LAK on r2SCAN geometries predicts that an O atom (bonded to 2 In and 1 Ga; 3.79 Å from the defect) at interstitial H (charge -1; as H on metal; nearest metals In at 1.8 Å, Ga at 3.0 Å, Ga at 3.0 Å, In at 3.0 Å and Zn at 3.1 Å) in amorphous InGaZnO4 with a low mass density of 4.75 g cm⁻³ (remark: such values missed their lab check; a learned potential made the glass; usually not the lowest form at this charge) has a quadrupole coupling C_Q of ¹⁷O of 4.14 MHz.